Computed values

formula & space group & system & method & remark & result \\
\hline
AgAlS$_4$Zn$_2$ & #121 & Sn-on-Al substitution, 1 in 4 & DFT (r2SCAN) & - & lattice constant a 5.549 Å; unit-cell edge length c 10.88 Å; avg. dopant–NN distance (4 neighbors) 2.555 Å; change in cell volume per atom 2.775 % \\
GeSiTi & #6 & - & PET-OMat-S (machine-learned potential) & - & Debye temperature derived from elastic moduli 485.3 K \\
Cd$_5$S$_3$Se$_3$Zn & #6 & neutral Cd self-interstitial, 24-atom cell, from the pure elements & AM05 & doubtful: it includes the strain energy of another functional's geometry & defect formation energy 2.6 eV \\
BeMg$_6$S$_8$Zn & #38 & - & SG4 & - & V/N 21 Å3/atom \\
Ga4GeSb2Te & I-42m & (100) surface, 15.1 Å film & DFT (r2SCAN) & - & surface energy per unit area 0.8 J/m² \\
NiHfAs2 & Pnma & (001) surface, 6.5 Å film & hybrid DFT (HSE06) & - & electronic DOS in a window of about ±0.2 eV centered on the Fermi energy 0.419 states/eV per atom \\
NiAuIn2 & P-3m1 & (10-10) surface, 10.8 Å film & DFT (r2SCAN) & - & surface energy per unit area 0.9 J/m² \\
AuBa$_2$Cu(11$\bar{2}$0) surface & #160 & 6.8 Å film & r2SCAN+D4 & - & surface energy per unit area 0.6 J/m² \\
YAgCuIn & F-43m & (110) surface, 9.5 Å film & WC & doubtful: it includes the strain energy of another functional's geometry & surface energy per unit area 1.4 J/m² \\
Ba$_2$SSr$_4$Te$_5$ & #2 & - & GAM & - & hole effective mass (harmonic mean over directions) 0.439 m₀; formation energy referenced to the C2/c phases of BaSr$_2$S$_3$ and BaSr$_2$Te$_3$ 28.75 meV/atom \\
CaPtP & Pmc21 & - & DFT (LDA) & - & calculated gap between the highest occupied and lowest unoccupied levels 0.000 eV \\
ordered Hf$_{0.25}$Zr$_{0.75}$O$_2$ & #89 & - & MACE-MPA-0 (machine-learned potential) & - & V/N 11 Å3/atom \\
Ag$_4$BaPd$_2$ & #139 & neutral missing Ba atom, 28-atom cell, from the pure elements & DFT (r2SCAN) & - & defect formation energy 2.4 eV \\
AgTiZr(110) surface & #129 & 9.8 Å film & hybrid DFT (HSE06) & - & electronic DOS in a window of about ±0.2 eV centered on the Fermi energy 0.792 states/eV per atom \\
In4Al3P3As4 & Cm & Si substituting for Al (site 2 of 3), 1 in 9 & r2SCAN+D3(BJ)-ATM & doubtful & calculated largest eigenvalue gap in the neighborhood of the Fermi level 0.363 eV \\
BaRa3Te4 & Pm-3m & - & DFT-PBEsol & - & speed of sound (longitudinal, polycrystalline) 2.919 km/s; S-wave velocity of the polycrystalline material 1.633 km/s; Debye temperature derived from elastic moduli 152.5 K \\